DFT results

[DFT (PBE)] CaTa2B6 (space group P6/mmm): ΔEf = -0.60 eV per atom